DFT results

Dy2Se3 (dysprosium(III) selenide) (space group #62) by r²SCAN => mh* (∥ c) 0.36 m0, a-axis hole effective mass 0.73 m0, b-axis hole effective mass 1.7 m0